Simulation summary

hexagonal lanthanum(III) phosphate, (10-10) surface, top layer 2 O, then 2 O and La2P2, from the bulk band edges by HSE -> conduction band minimum below the vacuum level 1.4 eV
Al1 Cu1 S4 Zn2 in I-42m, #121, Ni_Zn by HSE -> (0/−1) CTL above the VBM 1.79 eV, (0/−1) CTL below the CBM 1.29 eV
Cu3 S4 Sb1 in Pmn2_1, #31, (010) surface, top layer Cu2S2, then S by r²SCAN -> surface energy per unit area 0.3 J m-2
Ca2 Hf1 S4 in Cmmm, #65, (010) surface, top layer S, then 2 Ca, from the bulk band edges by HSE -> conduction band minimum below the vacuum level 3.1 eV